Simulation summary

PET-OMat-S (machine-learned potential) predicts that CsNa2As in Fm-3m has a lowest zone-center optical phonon frequency (negative if imaginary) of 56.56 cm⁻¹.
r2SCAN+D3(BJ) gives Hf3Zr2S6Se4 in P3m1 (at 1 GPa) a lowest zone-center optical phonon frequency (negative if imaginary) of 15.26 cm⁻¹.